Simulation summary

Q: What does HSE06 give for the complex formed by chlorine on the oxygen site and a vacant aluminum site in sapphire (Al2O3) (charge -1, spin 1/2, about C1 symmetry, nucleus: Al with 6 O at 1.76 to 2.08 Å, 1.95 Å from the atom with the most spin) (remark: the isotropic part lacks core polarization)?
A: The smallest-magnitude principal component of A(²⁷Al) is -13.5 MHz, the aluminum-27 A-tensor principal value ranked second by magnitude is -16.7 MHz and the largest-magnitude principal value of the ²⁷Al hyperfine tensor is -16.8 MHz.

Task: estimate the HSE06 result for oxygen on the nitrogen site in w-AlN (charge 0, spin 1/2, about Cs symmetry, nucleus: Al with 4 N at 1.87 to 1.90 Å, 3.12 Å from the atom with the most spin, mean of 2 alike) (remark: this charge is never the stable one; the isotropic part lacks core polarization).
Answer: smallest-magnitude principal component of A(²⁷Al) 30.5 MHz, aluminum-27 A-tensor principal value ranked second by magnitude 30.7 MHz and largest-magnitude principal value of the ²⁷Al hyperfine tensor 35.4 MHz

Q: What does HSE06 give for Al on Si's site next to interstitial H in alpha-quartz SiO2 (P3221) (charge +1, spin 1/2, about C1 symmetry, nucleus: Al with 4 O at 1.66 to 1.83 Å, part of the defect, 1.76 Å from the atom with the most spin) (remark: HSE06, which gave the structure, may spread the hole too far; the isotropic part lacks core polarization)?
A: The smallest-magnitude principal component of A(²⁷Al) is -31.9 MHz, the aluminum-27 A-tensor principal value ranked second by magnitude is -34.5 MHz and the largest-magnitude principal value of the ²⁷Al hyperfine tensor is -35.4 MHz.

Q: What does HSE06 give for the complex formed by an aluminum substitutional and a gallium substitutional in diamond cubic Si (charge -1, spin 1/2, about C3v symmetry, nucleus: Al with 3 Si at 2.41 Å and 1 Ga at 2.60 Å, part of the defect, 2.6 Å from the atom with the most spin) (remark: the isotropic part lacks core polarization)?
A: The smallest-magnitude principal component of A(²⁷Al) is 22.2 MHz, the aluminum-27 A-tensor principal value ranked second by magnitude is 22.2 MHz and the largest-magnitude principal value of the ²⁷Al hyperfine tensor is 115 MHz.

Task: estimate the HSE06 result for the complex formed by aluminum on the zinc site and nitrogen on the oxygen site in ZnGaInO4 (#10) (Ga and Zn ordered in rows, charge +1, spin 1/2, on the O site with 2 Ga and 2 Zn at a mean 2.03 Å, about Cs symmetry, nucleus: Al with 4 O at 1.79 to 2.22 Å and 1 N at 1.91 Å, part of the defect, 1.91 Å from the atom with the most spin) (remark: the isotropic part lacks core polarization).
Answer: smallest-magnitude principal component of A(²⁷Al) -31.2 MHz, aluminum-27 A-tensor principal value ranked second by magnitude -33.9 MHz and largest-magnitude principal value of the ²⁷Al hyperfine tensor -33.9 MHz

Task: estimate the HSE06 result for aluminum on the zirconium site in ordered Hf0.5Zr0.5O2 (#7) (polar orthorhombic phase, Hf and Zr in alternate (001) planes, charge 0, spin 1/2, about C1 symmetry, nucleus: Al with 6 O at 1.92 to 2.00 Å, part of the defect, 1.97 Å from the atom with the most spin) (remark: a lower, rearranged state exists; the isotropic part lacks core polarization).
Answer: smallest-magnitude principal component of A(²⁷Al) -22.9 MHz, aluminum-27 A-tensor principal value ranked second by magnitude -25.6 MHz and largest-magnitude principal value of the ²⁷Al hyperfine tensor -25.9 MHz

Task: estimate the HSE06 result for an aluminum substitutional in C (#227) (charge +1, spin 1, about C3v symmetry, nucleus: Al with 4 C at 1.76 to 1.81 Å, part of the defect, 1.81 Å from the atom with the most spin) (remark: probably depends on the cell's size; the isotropic part lacks core polarization).
Answer: smallest-magnitude principal component of A(²⁷Al) -31.4 MHz, aluminum-27 A-tensor principal value ranked second by magnitude -31.4 MHz and largest-magnitude principal value of the ²⁷Al hyperfine tensor -66.5 MHz

Q: What does HSE06 give for Al on Hf's site next to N on O's site in monoclinic HfO2 (P21/c) (charge -1, spin 1/2, on the O site with 3 Hf at a mean 2.08 Å, about C1 symmetry, nucleus: Al with 5 O at 1.85 to 2.12 Å and 1 N at 1.99 Å, part of the defect, 1.99 Å from the atom with the most spin) (remark: this charge is never the stable one; the isotropic part lacks core polarization)?
A: The smallest-magnitude principal component of A(²⁷Al) is -33.3 MHz, the aluminum-27 A-tensor principal value ranked second by magnitude is -34.5 MHz and the largest-magnitude principal value of the ²⁷Al hyperfine tensor is -35.6 MHz.

Q: What does HSE06 give for aluminum on the silicon site in β-Si3N4 (charge 0, spin 1/2, about Cs symmetry, nucleus: Al with 4 N at 1.81 to 1.91 Å, part of the defect, 1.91 Å from the atom with the most spin) (remark: the isotropic part lacks core polarization)?
A: The smallest-magnitude principal component of A(²⁷Al) is -18.3 MHz, the aluminum-27 A-tensor principal value ranked second by magnitude is -19.4 MHz and the largest-magnitude principal value of the ²⁷Al hyperfine tensor is -19.8 MHz.